* Zr2V2C3N (C2/m, #12): DFT-PBEsol calculated electronic band gap 0.0 eV
* Ca-Ag-Zn compound CaAg4Zn2 (I4/mmm, #139), (100) facet, film thickness 10.4 Å: DFT-HSE06 calculated electronic band gap 0.0 eV
* ReTe2 (rhenium ditelluride) (Pa-3, #205): DFT-r2SCAN calculated electronic band gap 0.0 eV
* strontium tin telluride (SrSn2Te3) (C2/m, #12), (010) facet, film thickness 6.8 Å: N12 calculated electronic band gap 0.0 eV
* WCoPt2 (I4/mmm): DFT-HSE06 calculated electronic band gap 0.0 eV
* Co-Au-Cu-Sn compound CoAu3Cu2Sn6 (C2/m, #12), (100) facet, film thickness 13.0 Å: DFT-HSE06 calculated electronic band gap 0.0 eV
* Hf-Pd-Sn compound HfPd2Sn, slab cut parallel to the (110) plane, ca. 9 Å thick, outermost hafnium exchanged for magnesium: DFT-PBEsol calculated electronic band gap 0.0 eV
* Ca-Cu-Zn compound CaCu4Zn2 (I4/mmm, #139): HSE12s calculated electronic band gap 0.0 eV
* ordered Ge0.75Si0.25 (Pmm2, #25), (010) facet, slab thickness 6.5 Å, H-passivated: GW (G0W0 from r2SCAN) calculated electronic band gap 2.0 eV
* Ta-Nb-Co compound TaNbCo (Fmmm, #69), (110) facet, film thickness 8.5 Å: DFT-PBEsol calculated electronic band gap 0.0 eV
* nickel gallium phosphide (Ni7GaP2) (I4/mmm, #139), (100) facet, film thickness 7.2 Å: DFT-r2SCAN calculated electronic band gap 0.0 eV
* CdAlSbSe (R3m, #160): DFT-HSE06 calculated electronic band gap 1.2 eV
* Hf3S2SeTe3 (R3, #146), freestanding sheet, 2L: HSE06+D3(BJ) calculated electronic band gap 0.4 eV
* Ca-Ir-Sn compound CaIrSn (P4/nmm, #129): WC calculated electronic band gap 0.0 eV
* calcium scandium silver telluride (Ca2ScAgTe4) (P2/m, #10): GW (G0W0 from r2SCAN) calculated electronic band gap 1.4 eV
* In2GaPBi2 (F222, #22): DFT-r2SCAN calculated electronic band gap 0.0 eV